DFT results

According to r²SCAN with HSE06 band edges, 3C-SiC(110) covered by LaOs2 (remark: this method failed its lab check) has an electron barrier height of 0.42 eV and a hole barrier height of 1.80 eV.
According to r²SCAN+rVV10 with HSE06 band edges, Co(0001) on a monoclinic tungsten trioxide-type WO3(010) substrate has an electron barrier height of -0.01 eV.